Simulation summary

ordered Mg₀.₅Zn₀.₅Se (space group R3m) by SevenNet-l3i5+D3(BJ) (machine-learned potential) => cell volume per atom 24 Å3/atom
Pt₂Se₆Sn (space group P3̄m1), Sn(Pt)⁰ defect, supercell of 36 atoms by r2SCAN meta-GGA (remark: doubtful: the average over energy may be far from the value at the Fermi level itself, and can even change the other way) => mean density of states in a window of roughly ±0.4 eV centred on E_F 0.109 states/eV per atom
HfO₄W (space group Cmmm), (0 1 0) facet, 10.5 Å thick film by GGA-PBE => workfunction 3.3 eV
AlO₄P (space group P2₁), (0 0 1) facet, 9.0 Å thick film by GGA-PBE => average nearest-neighbor distance 1.568 angstrom, film thickness measured between the outermost atomic centers 7.128 angstrom, closest atom–atom distance 1.475 angstrom
LiSSbSe (space group Cc) by LAK (remark: doubtful: it includes the strain energy of another functional's geometry) => formation energy per atom -0.7 eV atom⁻¹
ordered CdSe₀.₇₅S₀.₂₅ (space group Pm3̄m), Se(S)⁰ defect, 32-atom supercell, referenced to the pure elements by r2SCAN meta-GGA => E_form 0.0 eV
MgO₃Zn₂ (space group P3m1), (112̄0) facet, 6.4 Å thick film by DFT-LDA => ionization potential (IP) 6.0 eV
FeNiB2 (space group P21/m) by GGA-PBEsol => calculated band gap E_g 0.0 eV